Calculated properties

compound; system; functional; remark; result
H in a subsurface interstice of ferromagnetic Ni(111); H coverage 10.5 atoms/nm² (5 per cell), most weakly bound atom at its most stable subsurface site within 2.15 Å of the surface, the rest staying adsorbed; rev-vdW-DF2; -; "frequency ν of the softest of the three localized H modes with the host held fixed 747 cm⁻¹; H vibrational frequency (second highest of three modes, frozen lattice) 823 cm⁻¹; frozen-host frequency of the hardest of the three vibrational modes of the hydrogen atom 869 cm⁻¹"
single H atom inserted into amorphous Ti₄₇N₃₃O₂₀; most stable position in a single cell, titanium neighbors at 1.80, 1.82 and 1.93 Å; DFT (r2SCAN); a learned potential made the glass; "frequency of the lowest of three localized H vibrations with the host held fixed 820 cm⁻¹; second-highest of the three vibrational frequencies of H in the frozen host 1425 cm⁻¹; H vib. freq. (highest of 3, fixed host) 1609 cm⁻¹"
the transition state for diffusion of H into the Ni/Si-terminated NiSi(010) surface; axes b < a < c, the most weakly bound atom of an adsorbed layer of 10.4 H atoms/nm² (6 per cell), with the others left on the surface, between its most stable site up to 2.15 Å deep and that 2.15 to 4.3 Å deep; rev-vdW-DF2; -; "ν⊥(H) (lower of two modes perpendicular to the path, fixed host) 376 cm⁻¹; ν⊥(H) (higher of two modes perpendicular to the path, fixed host) 1962 cm⁻¹"
interstitial hydrogen just below the copper (100) surface; H coverage 10.2 atoms/nm² (6 per cell), most weakly bound atom at its most stable site 2.15–4.3 Å below the surface, the rest staying adsorbed; rev-vdW-DF2; metastable, as a structure with another adatom moved lies lower; "frequency ν of the softest of the three localized H modes with the host held fixed 665 cm⁻¹; H vibrational frequency (second highest of three modes, frozen lattice) 671 cm⁻¹; frozen-host frequency of the hardest of the three vibrational modes of the hydrogen atom 763 cm⁻¹"